Simulation summary

r²SCAN+rVV10 run on freestanding (11-20)-oriented film of wurtzite AlN (P63mc, 10 cation layers thick), at -2% biaxial strain, bare (remark: not checked against measurements) finished: average bond length d_avg of surface N coordinated to 3 metal atoms = 1.81 Å, avg. Bader charge of surface N (CN = 3) = -2.35 e